Simulation summary

Al4SbAsBi2 [P-4m2], 2 + 2 superlattice; PBEsol; density ρ: 5.207 g/cm3; average nearest-neighbor distance: 2.630 Å; cell parameter a: 4.339 Å; cell parameter along the c axis: 24.48 Å; mean nearest-neighbour (NN) distance of antimony for a coordination number of 4: 2.667 Å; mean nearest-neighbour (NN) distance of arsenic for a coordination number of 4: 2.538 Å
monoclinic Sb3AlAs2P2 [#6], 2/2 superlattice; PBE; density ρ: 5.207 g/cm3; average nearest-neighbor distance: 2.560 Å; cell parameter a: 4.347 Å; lattice parameter b: 11.09 Å; cell parameter along the c axis: 7.992 Å; interaxial angle β in the conventional cell: 90.08 deg
trigonal MoWSSe3 [#156], 2/2 superlattice; PBE+D3(BJ); density ρ: 7.954 g/cm3; average nearest-neighbor distance: 2.489 Å; cell parameter a: 3.244 Å; cell parameter along the c axis: 25.15 Å; mean nearest-neighbour (NN) distance of tungsten for a coordination number of 6: 2.503 Å; mean nearest-neighbour (NN) distance of molybdenum for a coordination number of 6: 2.495 Å
trigonal ScGaIn2O6 [#164], 2/2 superlattice; PBEsol; density ρ: 5.998 g/cm3; average nearest-neighbor distance: 2.035 Å; cell parameter a: 3.390 Å; cell parameter along the c axis: 24.49 Å; mean nearest-neighbour (NN) distance of scandium for a coordination number of 5: 2.021 Å; mean nearest-neighbour (NN) distance of gallium for a coordination number of 5: 1.952 Å
orthorhombic MnFeCoNi [#47], 2/2 superlattice; PBE; density ρ: 8.172 g/cm3; average nearest-neighbor distance: 2.443 Å; cell parameter a: 2.901 Å; lattice parameter b: 4.033 Å; cell parameter along the c axis: 15.87 Å; mean nearest-neighbour (NN) distance of cobalt for a coordination number of 8: 2.473 Å
tetragonal Co2NiPtCu4 [#99], 1/1 superlattice; PBE; density ρ: 10.69 g/cm3; average nearest-neighbor distance: 2.526 Å; cell parameter a: 2.628 Å; cell parameter along the c axis: 14.07 Å; mean nearest-neighbour (NN) distance of nickel for a coordination number of 12: 2.531 Å; mean nearest-neighbour (NN) distance of platinum for a coordination number of 12: 2.647 Å
tetragonal Ba2TeSe [#123], 3/3 superlattice; PBEsol; density ρ: 5.128 g/cm3; average nearest-neighbor distance: 3.313 Å; cell parameter a: 4.800 Å; cell parameter along the c axis: 20.29 Å; mean nearest-neighbour (NN) distance of tellurium for a coordination number of 6: 3.425 Å; mean nearest-neighbour (NN) distance of selenium for a coordination number of 6: 3.355 Å
monoclinic LiAgF [#10], 1/1 superlattice; PBEsol; density ρ: 5.716 g/cm3; average nearest-neighbor distance: 2.100 Å; cell parameter a: 5.030 Å; lattice parameter b: 2.769 Å; cell parameter along the c axis: 5.651 Å; interaxial angle β in the conventional cell: 98.93 deg
hexagonal WS2 [#194]; PBE+D3(BJ); density ρ: 7.873 g/cm3; average nearest-neighbor distance: 2.407 Å; cell parameter a: 3.154 Å; cell parameter along the c axis: 12.14 Å; mean nearest-neighbour (NN) distance of sulfur for a coordination number of 3: 2.407 Å; vs measured: density 7.6 g/cm³, a = 3.18 Å (tungstenite)
α-FeSO4 [Cmcm]; PBE; density ρ: 3.470 g/cm3; average nearest-neighbor distance: 1.582 Å; cell parameter a: 5.309 Å; lattice parameter b: 8.127 Å; cell parameter along the c axis: 6.740 Å; mean nearest-neighbour (NN) distance of iron for a coordination number of 6: 2.165 Å; vs measured: density 3.65 g/cm³ (α, CrVO4 type, powder, X-ray density)
trigonal ZrTiSe2S2 [#164], 2/2 superlattice; PBE+D3(BJ); density ρ: 4.700 g/cm3; average nearest-neighbor distance: 2.551 Å; cell parameter a: 3.562 Å; cell parameter along the c axis: 11.61 Å; mean nearest-neighbour (NN) distance of sulfur for a coordination number of 3: 2.544 Å; mean nearest-neighbour (NN) distance of selenium for a coordination number of 3: 2.558 Å
monoclinic PdCl2 [#15]; rev-vdW-DF2; density ρ: 4.189 g/cm3; average nearest-neighbor distance: 2.326 Å; cell parameter a: 12.08 Å; lattice parameter b: 3.720 Å; cell parameter along the c axis: 6.411 Å; interaxial angle β in the conventional cell: 102.6 deg; vs measured: PdCl2 (rhombic, Pnnm): density 4 g/cm³
CsRbO2 [Pmmn], 3 + 3 superlattice; PBEsol; density ρ: 4.421 g/cm3; average nearest-neighbor distance: 2.177 Å; cell parameter a: 4.229 Å; lattice parameter b: 6.158 Å; cell parameter along the c axis: 21.67 Å; mean nearest-neighbour (NN) distance of rubidium for a coordination number of 6: 2.842 Å
trigonal NbWSe2S2 [#156], 4/4 superlattice; PBE+D3(BJ); density ρ: 7.212 g/cm3; average nearest-neighbor distance: 2.499 Å; cell parameter a: 3.281 Å; cell parameter along the c axis: 24.64 Å; mean nearest-neighbour (NN) distance of sulfur for a coordination number of 3: 2.448 Å; mean nearest-neighbour (NN) distance of selenium for a coordination number of 3: 2.550 Å
TiMoSe2S2 [P3m1], 4 + 4 superlattice; PBE+D3(BJ); density ρ: 5.336 g/cm3; average nearest-neighbor distance: 2.475 Å; cell parameter a: 3.282 Å; cell parameter along the c axis: 24.40 Å; mean nearest-neighbour (NN) distance of sulfur for a coordination number of 3: 2.426 Å; mean nearest-neighbour (NN) distance of selenium for a coordination number of 3: 2.524 Å
trigonal InGaB2P2Sb2 [#156], 1/1 superlattice; LDA; density ρ: 5.366 g/cm3; average nearest-neighbor distance: 2.161 Å; cell parameter a: 3.782 Å; cell parameter along the c axis: 12.78 Å; mean nearest-neighbour (NN) distance of gallium for a coordination number of 4: 2.409 Å; mean nearest-neighbour (NN) distance of indium for a coordination number of 4: 2.525 Å